Crystal & Space group & Method & ΔHf [eV per atom] \\
\hline
C11H15N3O3 & P-1 & r2SCAN+rVV10 & -0.28 \\
Tl3U3VS8 & R-3m & r2SCAN+rVV10 & -1.32 \\
Ta2BSb & P63/mmc & r²SCAN & -0.45 \\
Ge2P2S6 & Pc & r2SCAN+rVV10 & -0.29 \\
NiHfAsO6 & P42nm & r2SCAN+U & -2.02 \\
Ca4LaMg5 & P4/mmm & r²SCAN & -0.09 \\
SrIBr2 & C2/m & r2SCAN+rVV10 & -1.75 \\
TbYCr2O8 & F222 & r2SCAN+U & -2.80 \\
Tl2CeScTe4 & P2/m & r2SCAN+rVV10 & -1.14 \\
Zr2TaGa2 & P4/mbm & r²SCAN & -0.53 \\
CuIn3Sn & C2/m & r²SCAN & 0.04 \\
Sc4PdPt2 & R-3m & r²SCAN & -1.08 \\
BaZnTiSe4 & P4/nbm & r2SCAN+rVV10 & -1.46 \\
Ba3Mg4 & I4/mmm & r²SCAN & 0.01 \\
RbAcPdO3 & C2/m & r²SCAN & -2.13 \\
TaCoRu & P63/mmc & r²SCAN & -0.23 \\